We ran DFT (r2SCAN) on NaTlTa₂O₆ in R-3 and found that its magnetization M is 0.00 Bohr magnetons per atom. We ran DFT (r2SCAN) on KAgV2O6 in C2/c and found that its magnetization M is 0.00 Bohr magnetons per atom. When D022 TaAl₃ is calculated with DFT-PBE, the magnetization M is 0.00 Bohr magnetons per atom. When ThI2Cl2 in Imma is calculated with r2SCAN+rVV10, the magnetization M is 0.00 Bohr magnetons per atom. We ran r2SCAN+rVV10 on CrPS₄ in C2/m and found that its magnetization M is 0.00 Bohr magnetons per atom. When Rb₂KGdCl₆ in Fm-3m is calculated with DFT (r2SCAN), the magnetization M is 0.70 Bohr magnetons per atom. We ran r2SCAN+rVV10 on PdCl₃ in Immm (remark: the magnetic order is undecided) and found that its magnetization M is 0.03 Bohr magnetons per atom. We ran DFT (r2SCAN) on Rb₂Sr₂PbTe in P4mm and found that its magnetization M is 0.00 Bohr magnetons per atom.